Computed values

- a-SiO<sub>2</sub> (4.1 OH/nm²), reaction O-[C5H13O2Si]* + Hf(NMe2)4 → O-Hf(NMe2)3* + [C5H13O2Si]NMe2 (Hf(NMe2)4 = tetrakis(dimethylamido)hafnium) at a full inhibitor layer of trimethoxy(propyl)silane (bound by Si(nPr)(OMe)3 + H* → SiC5H13O2* + CH4O; 2.8 per nm²), less one molecule per cell,, 1.45 nm² cell: optB88-vdW//r2SCAN+rVV10 (remark: not checked against measurements; an unconfirmed saddle; one patch of a glass that a learned potential made; the slab has a lower form) transition-state energy referenced to the reactants at infinite separation 0.96 eV, activation barrier relative to the adsorbed state 2.20 eV
- gallium substituting for aluminum near the interface of amorphous Al<sub>2</sub>O<sub>3</sub> on amorphous InGaZn<sub>4</sub>O<sub>7</sub>, 2.0 Å into the amorphous Al2O3 from interface 1, at a site bonded to 4 O: hybrid DFT (HSE06) (remark: one site in one model) total spin magnetization in charge state 0 0.00 μ_B, length of the shortest bond formed by the Ga atom, with O, charge state 0 1.837 angstrom, q<sub>IAO</sub>(Ga), charge state 0 1.11 e
- gas-phase reaction Zr(NCO)(OMe)3 → Zr(OMe)3 + NCO: CCSD(T)//PBE0-D3(BJ) (remark: not checked against measurements) bond-breaking enthalpy at 298 K 505.6 kJ mol⁻¹
- gas-phase dissociative ionization e⁻ + GeMeCl2 → GeCl2 + CH3⁺ + 2 e⁻: ωB97M-V//ωB97X-D3(BJ) (remark: not checked against measurements) thermochemical threshold at 0 K 10.95 eV
- amorphous InGaZnO4 (cooled at 270 K/ps), O atom (neighbours Zn at 2.00 Å (which has 4 O), Zn at 2.00 Å (4 O), In at 2.11 Å (4 O), In at 2.16 Å (5 O); 2.52 Å from the defect) at an O vacancy holding one H (charge +1; as H on metal; the missing O was bonded to 1 In, 1 Ga and 1 Zn; nearest metals Ga at 2.0 Å, In at 2.1 Å, Zn at 2.7 Å, In at 3.1 Å and Ga at 3.4 Å): LAK on r2SCAN geometries (remark: such values missed their lab check; a learned potential made the glass; the sign means little, as η is near 1) ¹⁷O quadrupole coupling C_Q (eQV_zz/h) 1.25 MHz, quadrupole asymmetry parameter η 0.98
- gas-phase abstraction Ir(acac)(CO)2 + Cl → Ir(CH3C(O)CHC(CH2)O)(CO)2 + HCl, acac: acetylacetonate: r2SCAN-D4//ωB97X-D3(BJ) (remark: the same calculation in ωB97M-V missed its lab check on activation energies) ΔH‡(298 K) relative to separated reactants on the doublet surface -47.2 kJ mol⁻¹
- amorphous oxide with a metal composition of In:Ga:Zn = 2:1:3, O atom (neighbours Zn at 2.00 Å (which has 4 O), In at 2.07 Å (5 O), In at 2.18 Å (6 O), In at 2.20 Å (4 O); 2.6 Å from the defect) at an O vacancy (charge +1; the missing O was bonded to 2 In and 2 Zn; nearest metals Zn at 2.0 Å, In at 2.1 Å, In at 2.4 Å, Zn at 2.8 Å and In at 3.4 Å): DFT (r2SCAN) (remark: a learned potential made the glass; it may ionize in a larger cell; this form is never the stable one in HSE06) s-channel spin population in the atom's projector augmented-wave sphere 0.007 electrons, α minus β p-electron population in the atom's PAW sphere 0.043 electrons
- the aqueous equilibrium [B(OH)4]⁻ + HF ⇌ [BF(OH)3]⁻ + H2O: ωB97M-V/SMD//B3LYP-D4 with no outer waters (remark: not checked against measurements, and ωB97M-V/SMD's mean absolute error on binding constants is 8.1 log units) log10(K<sub>eq</sub>) at T = 25 °C 10.3, Δ<sub>r</sub>G⦵(25 °C) -58.7 kJ mol⁻¹
- the gas-phase dissociation WF5 → WF4 + F: B2GP-PLYP-D3(BJ)//ωB97X-D3(BJ) (remark: not checked against measurements) BDE at 0 K 4.64 eV
- electron-induced loss of a singly charged chlorine cation from gas-phase AlClI leaving neutral AlI and 2 free electrons: ωB97M-V//ωB97X-D3(BJ) (remark: not checked against measurements) thermochemical threshold at 0 K 15.93 eV
- SiH3Br adsorbed on Si-terminated tetragonal MoSi2(112): rev-vdW-DF2 Si–H bond length in the adsorbate 1.49 angstrom, Si–Br bond length in the adsorbate 2.26 angstrom
- CH<sub>2</sub> on the (211) surface of iridium: rev-vdW-DF2 Bader charge on the adsorbate (net) -0.22 e, adsorbate-induced work function change, one adsorbate per 1.09 nm² -0.15 eV, highest harmonic vibrational frequency of the adsorbate 3008 cm-1
- bare monoclinic WO3(001), ordered monolayer of the phosphonic acid C18H39O3P (R-PO(OH)2 → RPO3H* + H*, R = octadecyl, H* on a surface anion), 3.69 molecules per nm², 2 per cell: rev-vdW-DF2 (remark: not checked against measurements; protons moved, so the layer isn't quite the equation's product) ΔE<sub>rxn</sub> per molecule (vs uncoated surface + gas, negative if favourable) -3.34 eV, ΔE<sub>rxn</sub> per unit area (vs uncoated surface + gas, negative if exothermic) -12.3 eV/nm²
- cyclo[CCCHCHCHCH]_ad + O_ad → cyclo[CCCCHCHCH]_ad + OH_ad on the (211) surface of Rh: RPBE//rev-vdW-DF2 energy barrier measured from the isolated adsorbed reactants 1.55 eV
- aqueous conversion of [Y(OH)2(H2O)5]⁺ (capped octahedral, singlet) to [Y(OH)2(H2O)6]⁺ (dodecahedral, singlet), balanced by liquid water: LC-ωPBE-D3(BJ)/SMD//B3LYP-D4 with no outer waters (remark: not checked against measurements) standard Gibbs free energy change at 25 °C 10.6 kJ mol⁻¹
- S at the Ir(111)/Ti(0001) coincidence interface, one solute atom per 1.02 nm², matched at 16:13 surface cells, rotated by 13.9°, Ti strained by 2.7% and 2.7%: RPBE (remark: the same calculation in r2SCAN missed its lab check; an idealized interface, with no sites tried inside the Ti; the interface's composition is only metastable; a lower structure may exist; a lower, rearranged form isn't counted; the conductor would break within itself first) effect of solute on work of separation, per solute atom, Rice-Wang (positive = cohesion-enhancing, negative = embrittling), Ir-side fracture surface carrying the solute -3.28 eV